{"formula": "pristine Pt(111)", "case": "surface Pt atom (bonded to 9 Pt, and to Cl of the adsorbate; level with the adsorbate-free surface's top heavy atom; one of 4 alike) beside the adsorbed product of the step SiH2Cl2 → SiH2Cl* + Cl*, surface coverage 0.94 nm⁻²", "xc": "r2SCAN+rVV10", "remark": "the program warned about the relaxation's electronic state; the product may have lower forms", "Pt-Pt bond length (min) [Å]": 2.66, "largest bond length d(Pt–Pt) [Å]": 2.98, "Pt–Cl bond length to the adsorbate [Å]": 2.47}